Task: estimate the HSE06 hybrid DFT result for rhombohedral Ag1 Pd2 Sc4 (space group No. 166).
Answer: calculated band gap 0.00 eV

Task: estimate the DFT (PBEsol) result for the (100) surface of Ca6ZnGa (space group I4/mmm) (10.5 Å film).
Answer: surface energy 0.60 J/m2

Q: What does r2SCAN meta-GGA give for In substituting for Au (next to 6 Au and 8 La) in La2Au3 (space group I4/mmm) (1 in 15)?
A: The lattice constant a is 3.889 Å, the lattice constant c is 16.87 Å, the mean distance from the doped site to its 14 nearest neighbours is 3.495 Å and the change in volume per atom is 1.415 %.

Task: estimate the HSE06 hybrid DFT result for Fe3Ni (space group R-3m).
Answer: calculated band gap 0.00 eV

Task: estimate the rVV10 result for monoclinic Hf2 S3 Ta1 Te3 (space group No. 8).
Answer: density of states within about 0.2 eV of the Fermi level 0.435 states/eV per atom, shear modulus (Hill average) 19.41 GPa, Young's modulus (Hill average) 48.26 GPa and Poisson's ratio (Hill average) 0.243

Q: What does r2SCAN+rVV10 give for trigonal Co1 Nb1 Te2 (space group No. 156)?
A: The lattice constant a is 3.987 Å and the lattice constant c is 6.886 Å.

Task: estimate the DFT (PBEsol) result for TiRh8 (space group I4/mmm).
Answer: bulk modulus 276 GPa

Q: What does DFT (PBEsol) give for neutral v_Cu (site 3 of 3) in tetragonal Cu4 In1 La2 Zn3 (space group No. 115) (30-atom cell, from the pure elements)?
A: The defect formation energy is 0.33 eV.

Task: estimate the r2SCAN meta-GGA result for neutral Mg_Sn in tetragonal La9 Mg1 Sn2 (space group No. 123) (24-atom cell).
Answer: mean outward shift of the defect site's first shell of neighbours 0.039 Å and largest shift of a host atom 0.063 Å

Task: estimate the HSE12s result for a (1 0 1) slab of tetragonal Au1 Fe1 Zn1 (space group No. 129) (11.3 Å film).
Answer: net moment 1.05 μB/atom

Task: estimate the HSE06 hybrid DFT result for Ce substituting for Ta in Ta2O5 (space group Pmmn) (12.5% Ce) (remark: doubtful).
Answer: net spin moment of the cell 0.000 μB and largest spin moment on one atom 0.083 μB

Q: What does optB88-vdW give for Zr_Nb (site 1 of 2) in trigonal Nb3 S4 (space group No. 164) (1 in 12)?
A: The density of states within about 0.4 eV of the Fermi level is 0.307 states/eV per atom.

Task: estimate the vdW-DF result for a two-dimensional crystal of monoclinic Bi1 Sb1 Se1 Te2 (space group No. 8) (1 layer).
Answer: mean electron mass 0.11 m_e

Q: What does HSE06 hybrid DFT give for monoclinic Ge5 Si1 (space group No. 4)?
A: The calculated band gap is 1.11 eV.

Task: estimate the r2SCAN meta-GGA result for neutral v_La (5-fold site) in rhombohedral La3 Pt2 (space group No. 148) (30-atom cell, La-rich) (remark: doubtful: a label or description may not fit the structure that was computed).
Answer: defect formation energy 0.69 eV

Q: What does HSE06 hybrid DFT give for a neutral Al-on-As antisite (site 2 of 6) in GaAl6As6Sb (space group Cm) (42-atom cell)?
A: The net spin moment of the cell is 2 μB and the largest spin moment on one atom is 0.157 μB.

Task: estimate the r2SCAN meta-GGA result for neutral v_As in monoclinic As1 S2 Sc4 Si1 (space group No. 10) (32-atom cell, from the pure elements).
Answer: defect formation energy 3.63 eV

Task: estimate the SevenNet-l3i5 (machine-learned potential) result for neutral Ag_Rh in cubic Ag7 Rh1 (space group No. 225) (32-atom cell, Ag-rich).
Answer: defect formation energy -0.12 eV

Task: estimate the r2SCAN meta-GGA result for P_Se (4-fold site) in cubic Bi5 Se8 (space group No. 216) (3.12% P).
Answer: lattice constant a 12.04 Å, mean distance from the doped site to its 4 nearest neighbours 2.823 Å and change in volume per atom -0.857 %

Q: What does PET-MAD-S 1.6 (machine-learned potential) give for Br_Cl (site 4 of 4) in triclinic Cl8 N1 W2 (space group No. 2) (1 in 24) (remark: doubtful: it includes the strain energy of another functional's geometry)?
A: The substitution energy is 0.40 eV.

Q: What does r2SCAN+SOC give for a neutral Zr interstitial in Zr4Ag (space group I4/mmm) (25-atom cell)?
A: The density of states within about 0.4 eV of the Fermi level is 0.997 states/eV per atom.

Q: What does HSE06 hybrid DFT give for neutral v_Se (site 3 of 3) in monoclinic Cd4 Se5 Sn1 (space group No. 12) (30-atom cell, from the pure elements) (remark: doubtful: it includes the strain energy of another functional's geometry)?
A: The defect formation energy is 2.68 eV.

Task: estimate the r2SCAN+SOC result for a neutral Zn vacancy (site 1 of 2) in Hg3Zn2Se5 (space group Cm) (30-atom cell).
Answer: calculated widest gap near the Fermi level 0.296 eV and calculated gap between filled and empty levels 0.000 eV

Task: estimate the HISS result for hexagonal N1 Si3 Ta5 (space group No. 193).
Answer: density of states within about 0.4 eV of the Fermi level 0.270 states/eV per atom

Q: What does HSE06 hybrid DFT give for Pt_Ru in tetragonal Mg1 Ru2 Sc3 (space group No. 123) (1 in 8) (remark: doubtful: it includes the strain energy of another functional's geometry)?
A: The substitution energy is -1.51 eV.

Q: What does DFT (PBEsol) give for a thin (100)-oriented layer of Ge2 La2 Sc1 (about 8 Å thick (on the ordered crystal's own axes), with Lu for the outermost La)?
A: The calculated band gap is 0.00 eV.

Q: What does r2SCAN meta-GGA give for Pb_Ga (site 4 of 4) in rhombohedral Al3 Ga4 In1 Sb8 (space group No. 160) (1 in 16)?
A: The lattice constant a is 4.413 Å, the lattice constant c is 86.11 Å, the mean distance from the doped site to its 4 nearest neighbours is 2.910 Å and the change in volume per atom is 1.362 %.

Q: What does HSE06 hybrid DFT give for neutral v_Pt (site 1 of 2) in hexagonal Ni12 Pt2 Si7 (space group No. 174) (42-atom cell)?
A: The density of states within about 0.4 eV of the Fermi level is 0.277 states/eV per atom.

Task: estimate the HSE06 hybrid DFT result for tetragonal In1 Nb1 Ta1 (space group No. 107) (remark: doubtful: it includes the strain energy of another functional's geometry).
Answer: energy of formation -0.01 eV/atom

Q: What does r2SCAN+SOC give for a neutral Ag vacancy in Zr5AgSn3 (space group P63/mcm) (36-atom cell, from the pure elements) (remark: doubtful: it includes the strain energy of another functional's geometry)?
A: The defect formation energy is 0.29 eV.

Task: estimate the DFT (PBEsol) result for hexagonal Ba1 Cd1 O1 S1 (space group No. 186).
Answer: lattice constant a 4.187 Å, lattice constant c 12.29 Å, density 5.300 g/cm³, mean distance to the nearest neighbour 2.340 Å and mean distance from Cd to its nearest neighbour 2.124 Å

Q: What does DFT (PBEsol) give for a (11-20) slab of trigonal Ba2 Sn1 Te3 (space group No. 164) (9.5 Å film)?
A: The ionization energy is 4.02 eV.